DFT results

At the r²SCAN level, Ca3NSb in Pm-3m shows a highest zone-centre vibration of the computed cell of 432.6 cm⁻¹. At the PBE level, titanium orthosilicate in P321 shows a highest zone-centre vibration of the computed cell of 1153 cm⁻¹. At the LDA level, GeC7 in P-43m shows a highest zone-centre vibration of the computed cell of 1238 cm⁻¹ and an energy of mixing from C and Ge in the Fd-3m structure of 715.2 meV/atom. According to GFN1-xTB (tight binding), In2AsP in P-4m2 has a highest zone-centre vibration of the computed cell of 326.4 cm⁻¹ and an energy of mixing from InP and InAs in the F-43m structure of -25.58 meV/atom. According to PET-OMat-S (machine-learned potential), gray arsenic has a highest zone-centre vibration of the computed cell of 257.0 cm⁻¹. According to PBE, K2LiP in Cmcm has a highest zone-centre vibration of the computed cell of 513.3 cm⁻¹, a shear modulus (Hill average) of 9.18 GPa and a Young's modulus (Hill average) of 23.53 GPa. At the PBEsol level, Cd3ZnS4 in P-43m shows a highest zone-centre vibration of the computed cell of 298.1 cm⁻¹. According to PBE, Rb2SnBr5Cl in I4mm has a highest zone-centre vibration of the computed cell of 261.7 cm⁻¹ and an energy of mixing from Rb2SnCl6 and Rb2SnBr6 in the Fm-3m structure of 1.974 meV/atom. According to SevenNet-l3i5 (machine-learned potential), Mn9Ag2IrN3 in P-3m1 has a highest zone-centre vibration of the computed cell of 643.2 cm⁻¹ and an energy of mixing from Mn3IrN and Mn3AgN in the Pm-3m structure of -2.208 meV/atom. According to PET-MAD-S 1.6 (machine-learned potential), HfGeSi4N8 in I-4 has a highest zone-centre vibration of the computed cell of 960.2 cm⁻¹. According to MACE-MPA-0 (machine-learned potential), LaAlO3 in Imma has a highest zone-centre vibration of the computed cell of 715.9 cm⁻¹. At the PBE level, Al3BP4 in P-43m shows a highest zone-centre vibration of the computed cell of 563.0 cm⁻¹ and an energy of mixing from BP and AlP in the F-43m structure of 161.3 meV/atom.